{"formula": "Σ35 (513)[11-2] symmetric tilt grain boundary in rock-salt TaC", "xc": "r2SCAN + Landauer transport", "remark": "this method missed its lab check on pure metals' clean boundaries; may not be converged", "RA product [fΩ m²]": 1.13, "mean electron reflection probability [%]": 55.0, "specific Landauer conductance (per unit area) [×10¹⁵ S/m²]": 0.4872}
{"formula": "Si3N4(0001) (β phase, NH2: 6.0 nm⁻², NH: 6.0 nm⁻²)", "case": "surface N atom (bonded to H and Si, and to Hf of the adsorbate; 0.1 Å above the adsorbate-free surface's top heavy atom; one of 2 alike) beside the adsorbed product of the step N-H* + N-Hf(NEtMe)3* → (N)2Hf(NEtMe)2* + HNEtMe (earlier: Hf(NEtMe)4 binds at N-H and loses NEtMe as HNEtMe), surface coverage 0.67 nm⁻²", "xc": "HSE06 ΔSCF on r2SCAN+rVV10 geometries", "remark": "its lab check passed, but had no case like this; the product may have lower forms", "N 1s BE (vs. E_vac of the adsorbate-free surface, one-point calibration to experiment) [eV]": 400.57, "N 1s chemical shift referenced to the substrate's own N 1s line [eV]": 0.13}
{"formula": "aqueous cleavage of the Si-Si bond of Si(SiH3)(NH2)(OH)-SiH3 (a cluster model of silicon with nitrogen) by OH⁻", "case": "plus 3 explicit H2O, etchant conc. 1 M, proceeding associatively", "xc": "PBE0-D3(BJ)/SMD//B3LYP-D4", "remark": "this method missed its lab check", "ΔG of the reactant complex vs. separated reactants (25 °C) [kJ mol⁻¹]": -10.2, "relative Gibbs energy of TS1 (Si-O formation, 25 °C, separated reactants taken as zero) [kJ mol⁻¹]": 42.6, "Gibbs free energy of the first intermediate (adduct) relative to the separated reactants at 25 °C [kJ mol⁻¹]": 14.6, "G_rel of the second TS (Si–Si bond rupture, 25 °C, zero at the isolated reactants) [kJ mol⁻¹]": 19.2, "Gibbs energy of the 2nd intermediate with respect to the infinitely separated reactants at 25 °C (bond ruptured, new group attached to the centre) [kJ mol⁻¹]": -9.2, "Gibbs free energy of TS3 (H transfer) relative to the separated reactants at 25 °C [kJ mol⁻¹]": -5.3}
{"formula": "Ge", "case": "(Si_Ge + N_Ge) complex, at the measured lattice, charge +1, C3v symmetry, local vibrational mode: the 2nd highest of 4, shared by the defect's N and Si, 2-fold degenerate", "xc": "DFT-r2SCAN", "mode kinetic energy fraction on the defect Si": 0.48, "mode kinetic energy fraction on the defect N": 0.43}
{"formula": "gas-phase dissociative ionization e⁻ + AlCl3(NCMe) → AlCl2(NCMe)⁺ + Cl + 2 e⁻", "case": "NCMe: acetonitrile", "xc": "PBE0-D3(BJ)//ωB97X-D3(BJ)", "remark": "not checked against measurements", "0 K thermochemical limit for the reaction [eV]": 10.95}
{"formula": "Rh", "sg": "Fm-3m", "case": "F interstitial at the (1/2)⟨110⟩ dislocation of 60° character, slip vector 1/2⟨110⟩ on (111), line sense along ⟨110⟩, one defect per 8.0 Å of dislocation length", "xc": "DFT-PBEsol", "nearest-neighbor distance of F at the dislocation core [angstrom]": 1.99, "q_Löwdin(F) at the dislocation core [e]": -0.46, "distance of the lowest-energy site from the dislocation core centre [angstrom]": 4.1, "excess Voronoi cell volume at its preferred segregation site in the solute-free core [%]": 5.1}
{"formula": "amorphous indium gallium zinc oxide with an atomic ratio of In:Ga:Zn = 3:1:2", "case": "O atom (neighbours Zn at 1.90 Å (which has 4 O), Zn at 1.92 Å (4 O), Zn at 1.93 Å (4 O), In at 2.25 Å (5 O); 2.66 Å from the defect) at interstitial H (charge -1; as H on metal; nearest metals In at 1.8 Å, Ga at 2.2 Å, Zn at 2.3 Å, In at 3.1 Å and In at 3.3 Å)", "xc": "DFT-r2SCAN", "remark": "not checked against measurements; a learned potential made the glass; usually not the lowest form at this charge; without the cell's charged background, about 0.2 eV higher per unit of positive charge; with the core hole its sign may differ", "initial-state ΔBE(O 1s) vs. the O mean in the defect-free film [eV]": -0.36, "initial-state ΔBE(O 1s) vs. the same atom without the defect [eV]": -0.67}
{"formula": "gas-phase ion-pair formation e⁻ + GeCl3(SMe) → GeCl3⁻ + SMe⁺ + e⁻", "xc": "r2SCAN-D4//ωB97X-D3(BJ)", "remark": "not checked against measurements", "0 K thermochemical limit for the reaction [eV]": 8.24}
{"formula": "hydroxylated m-HfO2(-111) with terminal and bridging OH coverages of 2.3 and 2.3 nm⁻²", "case": "Ti atom (in C9H21O3Ti; bonded to 3 O, and to 2 O of the surface) of the adsorbed product of the step O-H* + Ti(OiPr)4 → O-Ti(OiPr)3* + iPrOH, surface coverage 0.76 nm⁻²", "xc": "PBEsol ΔSCF on r2SCAN+rVV10 geometries", "remark": "its lab check passed, but had no case like this; its calibration, in a metal, may not carry over; the product may have lower forms; less sure for a transition metal in a compound", "Ti 2p3/2 BE (vs. E_vac of the adsorbate-free surface, one-point calibration to experiment) [eV]": 462.09}
{"formula": "amorphous indium-zinc oxide (2:1 In:Zn)", "case": "O atom (neighbours Zn at 2.02 Å (which has 4 O), In at 2.06 Å (5 O), In at 2.16 Å (4 O), In at 2.24 Å (6 O)), sample 1, generated by quenching, no defect introduced", "xc": "HSE06 ΔSCF on r2SCAN geometries", "remark": "not checked against measurements; a learned potential made the glass", "ΔEB(O 1s) with respect to the pristine-film O average [eV]": 0.02}
{"formula": "low-density amorphous InGaZnO4 (4.75 g/cm³)", "case": "O atom (of a hydroxyl; neighbours Zn at 2.07 Å (which has 5 O), In at 2.09 Å (4 O); H at 0.968 Å; 0.97 Å from the defect) at an O vacancy holding two H (charge +2; as one H on metal and a hydroxyl; the missing O was bonded to 2 In, 1 Ga and 1 Zn; nearest metals Zn at 2.0 Å, Ga at 2.1 Å, In at 2.6 Å, In at 2.7 Å and Ga at 3.3 Å)", "xc": "LAK ΔSCF on r2SCAN geometries", "remark": "a learned potential made the glass; without the cell's charged background, about 0.2 eV higher per unit of positive charge", "ΔEB(O 1s) with respect to the pristine-film O average [eV]": 2.02}
{"formula": "amorphous indium gallium zinc oxide with an atomic ratio of In:Ga:Zn = 1:3:6", "case": "O atom (bonded to 1 Ga and 3 Zn; 2.89 Å from the defect) at an O vacancy (charge 0; the missing O was bonded to 1 Ga and 3 Zn; nearest metals Zn at 2.1 Å, Zn at 2.1 Å, Zn at 2.5 Å, Ga at 2.6 Å and Ga at 3.1 Å)", "xc": "DFT-r2SCAN", "remark": "not checked against measurements; a learned potential made the glass; with the core hole its sign may differ", "initial-state ΔBE(O 1s) vs. the O mean in the defect-free film [eV]": 0.67, "initial-state ΔBE(O 1s) vs. the same atom without the defect [eV]": 0.16}